DFT results

1. tetragonal Fe2CeP2 (I4/mmm, #139): PBE V/N 14.8 Å³/atom
2. monoclinic zirconium oxide phosphate (C2/m, #12): r2SCAN theoretical density 3.74 g cm⁻³, energy above the lowest-energy combination of other phases -28 meV/atom, E_coh per atom 6.45 eV atom⁻¹